Simulation summary

According to r2SCAN with a full core hole, the O atom (of those within 4 Å) whose 1s level changes most at an O vacancy (charge +2) in amorphous 1:3:2 indium-gallium-zinc oxide (remark: such values missed their lab check; a learned potential made the glass; some sites include a lasting rearrangement of the glass) has a shift of the intensity-weighted mean energy of the oxygen K-edge absorption from the same atom's defect-free value, averaged across 33 sites of -0.11 eV, a defect-induced shift of the O K-edge XAS centroid for the same atom (lowest of 33 sites) of -0.66 eV, an O K-edge absorption centroid shift relative to the same atom without the defect, maximum over 33 sites of 0.44 eV and an O K-edge XAS centroid shift std. dev. (1σ, 33 sites) of 0.25 eV.